Simulation summary

When the reaction O-H* + Hf(MeCp)2Me2 → O-Hf(MeCp)Me2* + MeCpH (Hf(MeCp)2Me2 = dimethylbis(methylcyclopentadienyl)hafnium) on amorphous Al₂O₃ with 7.2×10¹⁴ OH/cm² (2.22 nm² supercell, gas pressure 10 Pa) is calculated with transition-state theory on ωB97M-V//r2SCAN+rVV10 (remark: r2SCAN+rVV10 missed its lab check on sticking probabilities; includes a surface proton's move; one patch of a glass that a learned potential made; the slab has a lower form; with estimated vibrations), the decadic logarithm of the rate coefficient in s⁻¹ for reaction out of the adsorbed state at 250 °C is 2.0.
When the reaction [C2F3O2]* + HfCl4 → Cl* + [C2F3O2]HfCl3 at a full inhibitor layer of CF3COOH (bound by CF3COOH + OH* → C2O2F3* + H2O; 3.4 per nm²) on amorphous SiO₂ with 4.1×10¹⁴ OH/cm² (1.45 nm² supercell, gas pressure 10 Pa) is calculated with transition-state theory on ωB97M-V//r2SCAN+rVV10 (remark: not checked against measurements; an unconfirmed saddle; one patch of a glass that a learned potential made; the slab has a lower form; with estimated vibrations), the decadic logarithm of the rate coefficient in s⁻¹ for reaction out of the adsorbed state at 250 °C is 0.1.
We ran transition-state theory on rev-vdW-DF2//r2SCAN+rVV10 on the reaction MoCl5 → MoCl4* + Cl* at a full inhibitor layer of aniline (bound by aniline → C6H6N* + ½ H2; 4.3 per nm²) on pristine (110) surface of NiAl (0.92 nm² supercell, gas pressure 10 Pa) (remark: not checked against measurements; from a constrained structure, not a true saddle; the adsorbed precursor is ionized, so this holds only at about one per cell; the inhibitors move aside, over an unknown barrier; the top may be a constrained point on the way into the layer; with estimated vibrations) and found that its decadic logarithm of the rate coefficient in s⁻¹ for reaction out of the adsorbed state at 400 °C is -4.8.
We ran transition-state theory on rev-vdW-DF2//r2SCAN+rVV10 on the reaction HfCp(OMe)3 → Hf(C5H5)(OMe)2* + OMe* (HfCp(OMe)3 = (cyclopentadienyl)trimethoxohafnium) at a full inhibitor layer of acetic acid (bound by AcOH → C2H3O2* + ½ H2; 7.4 per nm²), less one molecule per cell, on bare (110) face of tungsten (1.48 nm² supercell, gas pressure 10 Pa) (remark: not checked against measurements; from a constrained structure, not a true saddle; the inhibitors move aside, over an unknown barrier; with estimated vibrations) and found that its decadic logarithm of the rate coefficient in s⁻¹ for reaction out of the adsorbed state at 250 °C is -26.6.
We ran transition-state theory on rev-vdW-DF2//r2SCAN+rVV10 on the reaction RuCpEt(CO)2 → Ru(C5H5)Et(CO)* + CO* (RuCpEt(CO)2 = dicarbonyl(cyclopentadienyl)(ethyl)ruthenium) at a full inhibitor layer of acetylacetone (enol) (bound by Hacac → C5H7O2* + ½ H2; 2.5 per nm²), less one molecule per cell, on bare (0001) face of ruthenium (1.57 nm² supercell, gas pressure 10 Pa) (remark: not checked against measurements; from a constrained structure, not a true saddle; the top may be a constrained point on the way into the layer; with estimated vibrations) and found that its decadic logarithm of the rate coefficient in s⁻¹ for reaction out of the adsorbed state at 250 °C is 5.3.
We ran transition-state theory on optB88-vdW//r2SCAN+rVV10 on the reaction [C4H10O3P]H* + MoCl5 → [C4H10O3P]MoCl4* + HCl at a full inhibitor layer of butylphosphonic acid (bound by BuPO3H2 + OH* → PC4H10O3* + H2O; 3.3 per nm²) on amorphous HfO₂ with 6.7×10¹⁴ OH/cm² (1.19 nm² supercell, gas pressure 10 Pa) (remark: not checked against measurements; an unconfirmed saddle; one patch of a glass that a learned potential made; with estimated vibrations) and found that its decadic logarithm of the rate coefficient in s⁻¹ for reaction out of the adsorbed state at 400 °C is 6.7.
When the reaction N-H* + SiH3(NSi2H6) → N-SiH3* + disilazane on NH₂/NH-terminated amorphous Si₃N₄ (4.3 NH₂/nm², 4.3 NH/nm²) (1.16 nm² supercell, gas pressure 10 Pa) is calculated with transition-state theory on HSE06-D3(BJ)//r2SCAN+rVV10 (remark: r2SCAN+rVV10 missed its lab check on sticking probabilities; its edge-sharing tetrahedra may be unusually reactive; one patch of a glass that a learned potential made; the slab has a lower form; with estimated vibrations), the decadic logarithm of the rate coefficient in s⁻¹ for reaction out of the adsorbed state at 250 °C is 3.3.
When the reaction Si-H* + MoO2Cl2 → Si-Cl* + MoHO2Cl at a full inhibitor layer of butylphosphonic acid (bound by BuPO3H2 + H* → PC4H10O3* + H2; 5.1 per nm²) on dimerized Si(100)-(2×1) surface saturated with one H atom per dimer atom (1.18 nm² supercell, gas pressure 10 Pa) is calculated with transition-state theory on rev-vdW-DF2//r2SCAN+rVV10 (remark: not checked against measurements; a higher saddle may lie on the way; from a constrained structure, not a true saddle; the true top may be higher; with estimated vibrations), the decadic logarithm of the rate coefficient in s⁻¹ for reaction out of the adsorbed state at 400 °C is -9.5.
We ran transition-state theory on rev-vdW-DF2//r2SCAN+rVV10 on the reaction Mo(PhEt)2 → Mo(PhEt)* + PhEt* (Mo(PhEt)2 = bis(ethylbenzene)molybdenum) at a full inhibitor layer of butylphosphonic acid (bound by BuPO3H2 → PC4H10O3* + ½ H2; 5.6 per nm²), less one molecule per cell, on pristine (100) surface of TiN (1.78 nm² supercell, gas pressure 10 Pa) (remark: not checked against measurements; a structure isn't fully relaxed; a surface atom is drawn up, over an unknown barrier; from a constrained structure, not a true saddle; its electronic state is in doubt; the top may be a constrained point on the way into the layer; with estimated vibrations) and found that its decadic logarithm of the rate coefficient in s⁻¹ for reaction out of the adsorbed state at 250 °C is -68.3.
When the reaction Ru(tmm)(CO)3 → Ru(tmm)(CO)2* + CO (Ru(tmm)(CO)3 = tricarbonyl(trimethylenemethane)ruthenium) at a full inhibitor layer of bis(dimethylamino)dimethylsilane (bound by SiMe2(NMe2)2 + H* → SiC4H12N* + C2H7N; 2.0 per nm²), less one molecule per cell, on amorphous TiO₂ with 4.1×10¹⁴ OH/cm² (1.46 nm² supercell, gas pressure 10 Pa) is calculated with transition-state theory on rev-vdW-DF2//r2SCAN+rVV10 (remark: not checked against measurements; one patch of a glass that a learned potential made; with estimated vibrations), the decadic logarithm of the rate coefficient in s⁻¹ for reaction out of the adsorbed state at 250 °C is -3.1.
When the reaction AlMe2(OiPr) → AlMe(OiPr)* + Me* (AlMe2(OiPr) = isopropoxodimethylaluminium) at a full inhibitor layer of acetic acid (bound by AcOH → C2H3O2* + ½ H2; 6.7 per nm²) on bare (111) face of copper (1.48 nm² supercell, gas pressure 10 Pa) is calculated with transition-state theory on optB88-vdW//r2SCAN+rVV10 (remark: not checked against measurements; a higher saddle may lie on the way; an unconfirmed saddle; the inhibitors move aside, over an unknown barrier; with estimated vibrations), the decadic logarithm of the rate coefficient in s⁻¹ for reaction out of the adsorbed state at 250 °C is 1.3.
We ran transition-state theory on rev-vdW-DF2//r2SCAN+rVV10 on the reaction [C4H12NSi]* + Ru(tmm)(CO)3 → [C4H12NSi]Ru(tmm)(CO)2* + CO (Ru(tmm)(CO)3 = tricarbonyl(trimethylenemethane)ruthenium) at a full inhibitor layer of bis(dimethylamino)dimethylsilane (bound by SiMe2(NMe2)2 + H* → SiC4H12N* + C2H7N; 1.4 per nm²) on Cu₂O(100) with 5.6 bridging OH/nm² (model of native copper oxide) (1.43 nm² supercell, gas pressure 10 Pa) (remark: not checked against measurements; an unconfirmed saddle; with estimated vibrations) and found that its decadic logarithm of the rate coefficient in s⁻¹ for reaction out of the adsorbed state at 250 °C is -7.3.
We ran transition-state theory on rev-vdW-DF2//r2SCAN+rVV10 on the reaction Mo(CO)6 → Mo(CO)5* + CO* at a full inhibitor layer of butylphosphonic acid (bound by BuPO3H2 → PC4H10O3* + ½ H2; 5.9 per nm²), less one molecule per cell, on bare Mo(110) (1.54 nm² cell, gas at 10 Pa) (remark: not checked against measurements; from a constrained structure, not a true saddle; the reference layer relaxed to a lower form; with estimated vibrations) and found that its decadic logarithm of the rate coefficient in s⁻¹ for reaction out of the adsorbed state at 250 °C is -60.8.